First-principles data

With r²SCAN+U, we obtain for the (10-17) surface of Mg4VO5 in R-3m a surface energy of 1.42 J/m2.